DFT results

Calculations on Au on Ge's site in rutile GeO2 in P42/mnm (charge -1, spin 1, about D2h symmetry, nucleus: Ge with 6 O at 1.81 to 1.92 Å, 3.47 Å from the atom with the most spin, mean of 4 alike) with PBEsol on HSE06 geometries (remark: the isotropic part lacks core polarization) yield a ⁷³Ge Fermi contact hyperfine interaction of -12.1 MHz and a ⁷³Ge axial hyperfine parameter b (defined by A∥ = a + 2b) of -0.20 MHz. Calculations on N on Ge's site next to interstitial O in diamond-cubic Ge in Fd-3m (at the measured lattice, charge 0, spin 1/2, about C1 symmetry, nucleus: Ge with 4 Ge at 2.45 Å, 4.01 Å from the atom with the most spin) with r2SCAN on HSE06 geometries (remark: the isotropic part lacks core polarization) yield a ⁷³Ge Fermi contact hyperfine interaction of -17.6 MHz and a ⁷³Ge axial hyperfine parameter b (defined by A∥ = a + 2b) of -1.99 MHz.